MACE-MPA-0 (machine-learned potential) run on Cd6S2Se3Te [P3m1] finished: formation energy = -0.59 eV per atom
PET-OMat-S (machine-learned potential) run on Hf6ReGa2 [P-62m] finished: formation energy = -0.30 eV per atom
r2SCAN meta-GGA run on Pb2SSe [R-3m] finished: formation energy = -0.68 eV per atom
DFT (PBE) run on PbCaCd2O4 [P4/mmm] finished: formation energy = -1.32 eV per atom
DFT (PBEsol) run on half-Heusler BiLiMg finished: formation energy = -0.42 eV per atom
r2SCAN meta-GGA run on Al2CoPt [P4/mmm] (remark: doubtful: it includes the strain energy of another functional's geometry) finished: formation energy = -0.79 eV per atom
DFT (PBEsol) run on CGe2Si [Cm] finished: formation energy = 0.46 eV per atom
SevenNet-l3i5 (machine-learned potential) run on HfNiSi2Ti [I-4m2] finished: formation energy = -0.68 eV per atom
r2SCAN meta-GGA run on NbTe2, atomically thin sheet (remark: doubtful: it includes the strain energy of another functional's geometry) finished: formation energy = -0.49 eV per atom
DFT (PBE) run on La2FeAlO6 [R-3] (remark: doubtful: it includes the strain energy of another functional's geometry) finished: formation energy = -2.83 eV per atom
DFT (PBE) run on Sr2Ni2Si3 [Cmcm] finished: formation energy = -0.33 eV per atom
DFT (PBE) run on AuCrTe2 [P-3m1] finished: formation energy = -0.05 eV per atom
MACE-MPA-0 (machine-learned potential) run on ordered W0.5Mo0.5HfS2.5Se1.5 [Pm] (remark: doubtful: it includes the strain energy of another functional's geometry) finished: formation energy = -0.98 eV per atom
DFT (PBE) run on Al2B2N3P [P-6m2] (remark: doubtful: it includes the strain energy of another functional's geometry) finished: formation energy = 1.05 eV per atom
PET-OMat-S (machine-learned potential) run on NbTiCr2N2 [P4mm] finished: formation energy = -0.90 eV per atom
LAK run on C6Ta5Zr [C2/m] (remark: doubtful: it includes the strain energy of another functional's geometry) finished: formation energy = -0.73 eV per atom
rev-vdW-DF2 run on W4Se3Te5 [Pm] finished: formation energy = -0.22 eV per atom
SevenNet-0 (machine-learned potential) run on ordered MgS0.5Se0.5 [P3m1] finished: formation energy = -1.32 eV per atom
MS2 run on GeMn6Pb [P4/mmm] (remark: not the ground state; doubtful: it includes the strain energy of another functional's geometry) finished: formation energy = 0.13 eV per atom
DFT (PBEsol) run on Cu2GaAl2 [P3m1] finished: formation energy = -0.14 eV per atom
r2SCAN+D3(BJ) run on BiAlSe3 [R3c] (remark: doubtful: it includes the strain energy of another functional's geometry) finished: formation energy = -0.60 eV per atom
r2SCAN+D3(BJ) run on ordered Ge0.25Si0.75O2 [P321], P321 configuration, 12% heteroatomic pairs (remark: doubtful: it includes the strain energy of another functional's geometry) finished: formation energy = -2.71 eV per atom
DFT (PBE) run on BiO4Ta [Cmmm] finished: formation energy = -2.03 eV per atom
DFT (PBEsol) run on O2Zr [Pnma] finished: formation energy = -3.36 eV per atom [experiment: O2Zr (phase not stated): formation enthalpy = -1098 kJ/mol (298.15 K)]